Simulation summary

crystal	symmetry	system	theory	smallest principal value of the MLIP-based BTE lattice thermal conductivity tensor at room temperature [W/(m·K)]	anisotropy factor κ_lat(max)/κ_lat(min) at room temperature from the BTE with MLIP force constants	isotropic average of κl at room temperature in the absence of isotopic disorder (MLFF-based Boltzmann transport calculation) [W/(m·K)]	MLIP-BTE average phonon linewidth normalized by frequency at room temperature [%]	off-diagonal share of the lattice thermal conductivity at room temperature in an MLIP-based BTE calculation [%]	τ_4ph⁻¹/τ_tot⁻¹ for heat-carrying phonons at room temperature (machine-learned potential, Boltzmann equation) [%]
MgBe2Ta6O11	#164	temperature: 300	Boltzmann equation in PET-MAD, on a structure that the potential relaxed and DFT didn't	10.03	1.04	10.29	1.02	1.82	2.8